Simulation summary

* amorphous In-Ga-Zn oxide (In:Ga:Zn = 2:2:1), O atom (bonded to 4 In at 2.13 to 2.34 Å), defect-free, quenched sample 7: r²SCAN (remark: such values missed their lab check; a learned potential made the glass) ¹⁷O quadrupole coupling constant (C_Q) -2.68 MHz, quadrupolar asymmetry parameter η_Q 0.50
* single Mn adatom on unpassivated Ti-terminated TiN(111), prior to any reaction with the substrate: GGA-PBEsol (remark: the same calculation in r2SCAN+rVV10 missed its lab check; the slab's magnetism may be an artefact) single-atom adsorption strength relative to the gas-phase atom (higher = more strongly bound) 3.46 eV
* Si dangling bond (backed by three O) near the interface of SiO2 on Si(001) under 1.5% biaxial compression, a-SiO2 side of interface 2, d = 3.3 Å: HSE (remark: one site in one model) net spin magnetic moment in charge state 0 1 μ_B, shortest bond distance from the Si atom, to a neighbouring O, charge state 0 1.628 Å, Q(Si) from IAO analysis, charge state 0 1.40 e, Hirshfeld spin population of the most spin-polarized atom, Si, charge state 0 0.63 μ_B
* gas-phase dissociative electron attachment e⁻ + CoCl2(SMe2) → CoCl(SMe2)⁻ (as loosely held pieces) + Cl: r2SCAN-D4//ωB97X-D3(BJ) (remark: not checked against measurements; a ground state's spin is unsure) thermochemical reaction threshold ΔE(0 K) 2.82 eV